Calculated properties

HfO2 (space group Pca21), Ta on Hf's site, net spin 1 μB at charge -4 and 0 μB at charge -5 by r²SCAN (remark: an unsure charge correction) => ΔQ (-4/-5) 2.50 amu^½ Å, ΔR_max between charge states -4 and -5 0.14 angstrom
an O vacancy near the interface of Al2O3 on Si(001), 5.4 Å into the amorphous Al2O3 from interface 1, the upper (001) face of Si against Al2O3, at a site bonded to 4 Al by HSE (remark: one site in one model; a metastable level; this method missed its lab check; includes rebonding) => ΔQ (+1/0) 10.5 amu^½ Å
interstitial H near the interface of monoclinic HfO2(001) on amorphous SiO2, 4.7 Å into the monoclinic HfO2 from interface 1, bonded to 1 O at charge +1, bonded to 3 Hf at charge -1 by HSE (remark: one site in one model; this method missed its lab check; includes rebonding) => ΔQ (+1/-1) 6.7 amu^½ Å
beta-Si3N4 (space group P63/m), interstitial Ir, net spin 2 μB at charge +1 and 1 μB at charge 0 by DD-r2SCAN => ΔQ (+1/0) 8.21 amu^½ Å, ΔR_max between charge states +1 and 0 0.57 angstrom